1. Ni4In2SnBi5 [P-42m, #111]: LDA (remark: doubtful: it includes the strain energy of another functional's geometry) Ni2InSn3–Ni2InBi3 mixing energy (P42/mcm endmembers as reference) 20.89 meV per atom